Simulation summary

- Zn12SnGe5O24 (P1), (01-1) surface: r²SCAN surface energy per unit area 1.1 J/m^2
- CsAgS3 (C2/c), (010) surface: the study of adsorption in HSE06 (starting from r2SCAN+rVV10's structures) ΔE_ads(CO) at the HSE06 level -0.09 eV
- Hf3InN2 (P63/mmc), (0001) surface plane: RPA, on RPBE's structures CO adsorption energy (RPA) -3.18 eV
- FeRh3Ti8 (P4/mmm): r²SCAN ΔE_f -0.5 eV per atom
- GaPt6Ti (P4/mmm), interstitial He atom (He_i): r²SCAN binding energy of a single interstitial He atom -4.00 eV, lattice volume expansion due to a single helium interstitial 10.6 Å³, change in total magnetic moment of the cell on adding one He atom 0.00 μB
- HfNb4Sb4 (I4/m), (120) surface plane: r²SCAN E_vac − E_F 4.7 eV
- AsCoS (P213), (100) surface plane: r2SCAN+rVV10 semi-local DFT electron affinity (EA) 4.56 eV, semilocal ionisation potential IP = E_vac − E_V 5.70 eV
- L21 GaIr2Mn: r²SCAN ΔE_f -0.5 eV per atom
- Ba2La2Se5 (Pnma): r²SCAN ΔE_f -2.3 eV per atom
- B2O6Tl2Zr (R-3m): r²SCAN total magnetic moment per atom 0.0 μB/atom
- Pd9YZr2 (P4/mmm): r²SCAN ΔE_f -0.9 eV per atom
- Mg3Pd3Zn2 (R3m): r2SCAN+rVV10 average surface energy γ_avg of the Wulff particle 1.352 J/m^2, particle flatness (Wulff model) 1.02, elongation of the equilibrium crystal habit 1, Wulff crystal sphericity 0.96, nanoparticle formation energy (size 5 nm) -0.367 eV per atom
- Hf2InN (P63/mmc): LDA shear modulus μ 99 GPa, Young's modulus (Y) 249 GPa
- FeRu16Si15 (Fm-3m): r²SCAN atomic volume 12 Å³/atom
- V7Ga (I4/mmm): r²SCAN ΔE_f -0.1 eV per atom
- As4Ga4SZn (R3m): DD-r2SCANH with spin-orbit coupling excess of the smallest direct bandgap over the fundamental bandgap at the DD-r2SCANH level 0.00 eV
- AsGePZn (Cc): G₀W₀@r2SCAN (with r2SCAN's spin-orbit coupling added) calculated minimum direct band gap (G0W0+SOC) 1.66 eV, calculated G₀W₀+SOC gap difference E_g(direct) − E_g(fundamental) 0.02 eV
- Cu3SbTe4 (I-42m): HSE06+D3 calculated band-gap energy 0.0 eV
- alpha′-Ga2S3 (Cc), (010) surface plane: r²SCAN surface energy per unit area 0.5 J/m^2
- O4SnTi (Cmmm): r2SCAN+U atomic volume 11 Å³/atom
- O7Tb2Ti2 (Fd-3m), (211) surface plane: band alignment in G0W0 (on r2SCAN's bands) (remark: 4f levels left out) ionization energy (G0W0) 7.68 eV, E_vac − E_CBM (G_0W_0) 2.86 eV
- Cl5Cs3Mn (I4/mcm), (100) surface plane, slab: large: the study of adsorption in HSE06 (starting from r2SCAN's structures) ΔE_ads(N2) at the HSE06 level -0.05 eV
- B2MgO6Zr (R-3), (01-12) surface plane: the study of adsorption in HSE06 (starting from r2SCAN's structures) ΔE_ads(OH) at the HSE06 level 2.26 eV
- HgMgTe2 (R3m): r2SCAN+rVV10 atomic volume 34 Å³/atom